1. tetragonal copper indium diselenide (101) on top of monoclinic scandium tantalate (010): r2SCAN+rVV10 with HSE06 band edges hole barrier from CuInSe$_2$ into ScTaO$_4$ 3.11 eV, electron barrier from ScTaO$_4$ into CuInSe$_2$ -1.94 eV
2. cubic yttrium oxide (110) on top of orthorhombic GeAsSe(001): r2SCAN+rVV10 with HSE06 band edges hole barrier from Y$_2$O$_3$ into GeAsSe -0.290 eV, electron barrier from GeAsSe into Y$_2$O$_3$ 3.11 eV
3. trigonal calcium iodide (0001) on top of cubic zinc sulfide (110): r2SCAN+rVV10 with HSE06 band edges hole barrier from CaI$_2$ into ZnS -0.194 eV, electron barrier from ZnS into CaI$_2$ 0.681 eV
4. trigonal Mg$_3$Nb$_6$O$_{11}$(0001) on top of hexagonal molybdenum ditelluride (0001): r2SCAN+rVV10 with HSE06 band edges hole barrier from Mg$_3$Nb$_6$O$_{11}$ into MoTe$_2$ 0.619 eV, electron barrier from MoTe$_2$ into Mg$_3$Nb$_6$O$_{11}$ 0.592 eV
5. orthorhombic lead zirconate (001) on top of tetragonal barium titanate (110), lattice match 2: r2SCAN+rVV10 with HSE06 band edges hole barrier from PbZrO$_3$ into BaTiO$_3$ 1.76 eV, electron barrier from BaTiO$_3$ into PbZrO$_3$ 2.01 eV
6. titanium dioxide (112) [I4$_1$/amd] on top of tetragonal strontium molybdate (001): r2SCAN+rVV10 with HSE06 band edges hole barrier from TiO$_2$ into SrMoO$_4$ 0.850 eV, electron barrier from SrMoO$_4$ into TiO$_2$ -0.740 eV
7. I-42d CdSiAs2(101) on Pbcn Rh2S3(100): r2SCAN+rVV10 with HSE06 band edges hole barrier from CdSiAs$_2$ into Rh$_2$S$_3$ 0.266 eV, electron barrier from Rh$_2$S$_3$ into CdSiAs$_2$ 0.575 eV
8. rhombohedral RbSmSe$_2$(10$\bar{1}$4) on top of orthorhombic barium bromide (001): r2SCAN+rVV10 with HSE06 band edges (remark: 4f levels left out) hole barrier from RbSmSe$_2$ into BaBr$_2$ 1.43 eV, electron barrier from BaBr$_2$ into RbSmSe$_2$ -1.25 eV